RPBE//rev-vdW-DF2 gives the reaction CpH* → (Cp)* + H* on Mo/Si-terminated tetragonal MoSi2(110) (remark: the barrier may be too low, as DFT didn't follow the whole path) an activation barrier from the adsorbed reactant of 1.01 eV and an energy of the transition state relative to the gas-phase reactant of 0.57 eV.
rev-vdW-DF2 predicts that the reaction Ru(C2H5)Cp(CO)2* → Ru(CH3CH)Cp(CO)2* + H* on Ru(0001) precovered with 10.1 O per nm² (1.59 nm² cell) (remark: this method missed its lab check on clean surfaces' barriers; the barrier may be too high, as the path starts above the reactants' lowest state) has an activation barrier from the adsorbed reactant of 1.25 eV.
RPBE//rev-vdW-DF2 predicts that the reaction Ir(cod)(Cp)* → Ir(cyclo[CCHCHCHCH])(cod)* + H* on Ir(111) precovered with 5.6 CO per nm² (1.61 nm² cell, cod: 1,5-cyclooctadiene) (remark: the barrier may be too low, as DFT didn't follow the whole path; the reactant is unbound in this method, so this means little) has an activation barrier from the adsorbed reactant of 0.39 eV.
RPBE//rev-vdW-DF2 gives the reaction AlCl* → Al* + Cl* on Al/Rh-terminated RhAl(110) precovered with 5.9 Cl per nm² (A = 1.01 nm²) (remark: an adsorbed state may be short-lived; only an estimate, as no saddle converged; the top lies below the separated reactants or products) an activation barrier from the adsorbed reactant of 1.76 eV and a reverse activation barrier from the separately adsorbed products of -0.01 eV.
rev-vdW-DF2 gives the reaction AlH3(N(CH3)3)* → AlH3* + N(CH3)3* on Al-terminated Al3Ti(110) precovered with 6.4 I per nm² (A = 1.4 nm²) (remark: this method missed its lab check on clean surfaces' barriers; an adsorbed state may be short-lived; the layer has a lower arrangement that the search missed; only an estimate, as no saddle converged) an activation barrier from the adsorbed reactant of 0.92 eV.
optB88-vdW//rev-vdW-DF2 predicts that bond scission SiCl$_4$* → SiCl$_3$* + Cl* on Ni/Si-terminated NiSi(111) bearing 1.9 coadsorbed dimethylaminopropoxide (dmap) per nm² (1.54 nm² cell, dmap: 1-dimethylamino-2-propoxide) (remark: the same calculation in rev-vdW-DF2 missed its lab check on clean surfaces' barriers; the layer has a lower arrangement that the search missed; DFT didn't follow the whole path) has an activation barrier from the adsorbed reactant of 0.38 eV and an energy of the transition state relative to the gas-phase reactant of -0.26 eV.
r2SCAN+rVV10//rev-vdW-DF2 gives the reaction CH$_3$OH* → CH$_3$* + OH* on Rh(211) precovered with 1.7 (EtCp) per nm² (A = 1.78 nm²) (remark: the same calculation in rev-vdW-DF2 missed its lab check on clean surfaces' barriers; a lower path, on which other bonds change too, may exist; the slab's lower magnetic state isn't used) an activation barrier from the adsorbed reactant of 1.64 eV, a reverse activation barrier from the separately adsorbed products of 2.73 eV and an energy of the transition state relative to the gas-phase reactant of 0.73 eV.
r2SCAN+rVV10//rev-vdW-DF2 predicts that the reaction Al(CH3CH(CH2)CH3)F2* → Al(CH3CH(CH2)CH3)F* + F* on Al-terminated NiAl(100) (remark: the same calculation in rev-vdW-DF2 missed its lab check) has an activation barrier from the adsorbed reactant of 0.54 eV and an energy of the transition state relative to the gas-phase reactant of -2.46 eV.